Nb migration by the vacancy mechanism in Ni2Al3 (P-3m1) (on Ni's site, paired with a vacancy of Ni) was studied in RPBE on r2SCAN geometries (remark: the same calculation in r2SCAN missed its lab check; may not be converged with the cell's size; an upper bound), where its Q at fixed vacancy concentration equals 0.80 eV.
Within PBEsol on r2SCAN geometries, manganese diffusion via vacancies in HfC (Fm-3m, #225) (on C's site, paired with a vacancy of C) (remark: the same calculation in r2SCAN missed its lab check) is found to have a Q at fixed vacancy concentration of 2.09 eV.
Within optB86b-vdW on r2SCAN geometries, rhenium diffusion via vacancies in ZrC (Fm-3m, #225) (on Zr's site, paired with a vacancy of Zr) (remark: the same calculation in r2SCAN missed its lab check; a lower path may be missing) is found to have a Q at fixed vacancy concentration of 4.03 eV.
Within r²SCAN, Ni migration by the vacancy mechanism in IrSi (Pnma) (on Ir's site, paired with a vacancy of Ir, axes b < a < c) (remark: this method missed its lab check; an upper bound) is found to have a Q at fixed vacancy concentration of 3.01 eV.